Q: What does DFT (PBEsol) give for Nb2VPd12 [I4/m]?
A: The mean atomic volume is 15 Å^3/atom.

Task: estimate the r²SCAN+SOC result for UV2 [Fd-3m].
Answer: mean atomic volume 16 Å^3/atom